Calculated properties

Within rev-vdW-DF2, CF(ads) on clean Cu(111) (1.14 intact molecules per nm²) is found to have a shortest C(adsorbate)-Cu(surface) bond length of 1.92 Å.